DFT results

When MnCuAs (manganese copper arsenide) (No. 62) is calculated with r²SCAN, the formation energy is -0.2 eV per atom.
We ran r2SCAN+rVV10 on AlAsO6Pb (No. 149) and found that its bulk modulus is 192 GPa.
We ran r²SCAN on Zr4S5 (zirconium sulfide) (No. 12) and found that its magnetic moment is 0.0 μB per atom.
We ran r²SCAN on a GeLi2S4Sr(110) slab (No. 121) and found that its surface energy is 0.6 J/m².